La4Ti3O12 (R-3), Mn_Ti defect (site 2 of 2), 1 in every 6 substituted / HSE (remark: doubtful: differences from other cells or methods may come from unequal k-meshes, smearings or other settings) / max. atomic spin moment ms: 2.705 μB
Cs2FeNiC6N6 (Fm-3m) / TASK / max. atomic spin moment ms: 1.711 μB